Calculated properties

rVV10 run on ordered W0.5Mo0.5STe in P-6m2, under uniaxial strain of -1.5% in the [1-100] direction finished: calculated energy band gap = 0.00 eV
rev-vdW-DF2 run on CuSn3O4 in Fmm2 finished: highest spin magnetic moment among all atomic sites = 0.427 μB
r²SCAN+rVV10 run on Be3ZnO4 in I-42m finished: atomic volume = 7.9 Å^3/atom
DFT-PBE run on NbWS4, sheet finished: minimum optical phonon frequency ω_min at the Γ point (imaginary modes negative) = 129.8 cm^-1